{"formula": "Mo(110), with half a layer of O in threefold hollows (2×1)", "case": "tricarbonyl(2,3-dimethylbutadiene)ruthenium adsorbed, 1.12 nm² cell", "xc": "r2SCAN+rVV10", "remark": "includes a rearrangement of the surface", "d(C_ads–Mo_surf), shortest [angstrom]": 2.07, "d(O_ads–Mo_surf), shortest [angstrom]": 2.15, "max. Δd/d0 of the molecule's C-O bonds on adsorption [%]": 17, "Q_Bader(adsorbate) [e]": -1.44}